Simulation summary

| Compound | Space group | Case | Method | Remark | Result |
|---|---|---|---|---|---|
| InGa2BP4 | P1 | - | r2SCAN meta-GGA | - | theoretical band gap 0.70 eV |
| L10 TiIr | - | -1.6% uniaxial strain along [110] | PBEsol+DMFT | - | largest lasting moment of a d shell in the paramagnet 0.151 μB; largest instantaneous moment of a d shell 1.573 μB; mass enhancement of the quasiparticles 1.128 |
| Ti4TaCrC4 | P3m1 | - | DFT-LDA | doubtful: it includes the strain energy of another functional's geometry | formation energy -0.58 eV per atom |
| wurtzite InP | - | -0.8% biaxial strain in the (10-10) plane | DFT (PBEsol) | - | energy relative to the unstrained cell 1.288 meV/atom; mean in-plane stress, positive in tension -1.010 GPa |
| Lu2Zn3Si | Fmmm | - | r2SCAN meta-GGA | - | formation energy -0.52 eV per atom |
| Ta4C3P | R-3m | - | WC | doubtful: it includes the strain energy of another functional's geometry | formation energy -0.70 eV per atom |
| C10H6As4Te4 | Fmmm | - | HSE06+D3(BJ) | - | theoretical band gap 0.71 eV |
| GaAlN2 | P3m1 | P3m1 order with 25% unlike pairs | DFT-LDA | - | theoretical band gap 2.55 eV |
| Pb3SnS4 | Pmm2 | -1.2% uniaxial strain along [010] | rev-vdW-DF2 | - | energy relative to the unstrained cell 0.770 meV/atom; uniaxial stress, positive in tension -0.755 GPa |
| BiVF6 | R-3 | on the lattice of BiCrF6 | r2SCAN meta-GGA | doubtful: it relaxed to a cell whose proportions differ from the given one's by over 8% | net magnetic moment 0.25 μB per atom |
| Mg4HfSiO8 | P3m1 | - | rSCAN | doubtful: it includes the strain energy of another functional's geometry | formation energy -3.00 eV per atom |
| CaC2 | I4/mmm | at 8 GPa | r2SCAN meta-GGA | - | theoretical band gap 1.00 eV |